Simulation summary

We ran r2SCAN+rVV10 on a C atom (in C4H12N2Sn; bonded to 3 H and N; one of 4 alike) of the adsorbed product of the step O-H* + O-Sn(NMe2)3* → (O)2Sn(NMe2)2* + HNMe2 (earlier: Sn(NMe2)4 binds at O-H and loses NMe2 as HNMe2) on amorphous SiO2 with 4.1 OH per nm² (coverage 0.69 per nm²) (remark: one small patch, and a learned potential made the glass; the surface is metastable, as it has a lower form; the product may have lower forms) and found that its minimum C–H bond length is 1.09 Å, its maximum C–H bond length is 1.10 Å, its interatomic distance between bonded C and N atoms is 1.46 Å and its vertical offset Δz from the highest non-H atom of the pre-adsorption surface is 2.8 Å.